Computed values

* tetragonal Cs2Rb (P42/mnm, #136): DFT (r2SCAN) net magnetization 0.0 Bohr magnetons per atom
* Hf2Nb4Ge3C4 (P-6m2): DFT (r2SCAN) formation energy per atom -0.6 eV atom⁻¹
* Sc2Zr2RhIn (P4/mmm), neutral In vacancy, In-rich: DFT (r2SCAN) ΔEf 3.9 eV
* cubic Ni3InN (Pm-3m, #221): r2SCAN+rVV10 mass density 9.05 g/cm³, E_compound − E_competing phases -46 meV atom⁻¹, cohesion energy 4.61 eV atom⁻¹, density of states at the Fermi level 0.30 per eV per atom
* Ge2NbMo2Te5 (I-42m): hybrid DFT (HSE06) calculated min. direct gap 1.23 eV
* B2 LuIr (Pm-3m, #221), elements: metals: DFT (r2SCAN) formation energy of the most stable exchange antisite pair 4.97 eV
* tetragonal Ti4Al3Si (P4/mmm, #123): DFT (r2SCAN) mass density 4.00 g/cm³, E_compound − E_competing phases 100 meV atom⁻¹, cohesion energy 4.74 eV atom⁻¹, density of states at the Fermi level 0.58 per eV per atom
* KCu3WS4 (P21), neutral Cu vacancy: DFT (r2SCAN) net moment change per monovacancy (ΔM_vac) 0.59 Bohr magnetons
* orthorhombic Mo2C (dimolybdenum carbide) (Pnnm, #58), (111) facet: DFT (r2SCAN) specific surface energy 2.8 J/m²
* trigonal GeS2 (germanium disulfide) (P-3c1, #165), scheme: MBD-FI, parts: layers: the tool for HSE06 with many-body dispersion E_exf (HSE06, no dispersion) -3.2 meV Å⁻²
* (110) cubic Ta4Pt4In3Ga surface (P-43m, #215): r2SCAN+rVV10 electron work function 4.4 eV
* Ca2Tl2In2N (P-3m1): DFT (r2SCAN) formation energy per atom -0.4 eV atom⁻¹
* Ca4Ir7As6 (Im-3m), (110) surface: DFT (r2SCAN) specific surface energy 1.2 J/m²
* monoclinic MgSc4Al6O16 (Cm, #8): hybrid DFT (HSE06) calculated min. direct gap 6.16 eV
* Cu16Cd8Si7PoTe32 (P-42m): HSEsol calculated bandgap 1.0 eV
* orthorhombic AuTaO2F2 (Cmmm, #65): hybrid DFT (HSE06) calculated bandgap 1.4 eV
* EuAg7Mn7InF48 (P1): r2SCAN+U formation energy per atom -2.2 eV atom⁻¹
* monoclinic NaTaOCl4 (C2, #5): r2SCAN+rVV10 mass density 3.86 g/cm³, E_compound − E_competing phases 14 meV atom⁻¹, cohesion energy 4.60 eV atom⁻¹
* orthorhombic Ba3Fe2O7 (Ccce, #68), neutral oxygen monovacancy: r2SCAN+U net moment change per monovacancy (ΔM_vac) 2 Bohr magnetons
* (331) cubic PtAlSi surface (F-43m, #216): DFT (PBEsol) specific surface energy 1.5 J/m²
* CdSnO3 (R3c), (01-12) surface: DFT (r2SCAN) (remark: may be polar) specific surface energy 1.4 J/m²
* (10-10) trigonal Cd2Zn surface (P-3m1, #164): r2SCAN+rVV10 specific surface energy 0.7 J/m²
* tetragonal TiO2 (titanium dioxide) (I4/mmm, #139): r2SCAN+U formation energy per atom -3.2 eV atom⁻¹; vs experiment: TiO2 (tetragonal (β)): formation enthalpy -938 kJ/mol (298 K)
* (0001) hexagonal Cs2Ba surface (P63/mmc, #194): r2SCAN+rVV10 specific surface energy 0.1 J/m²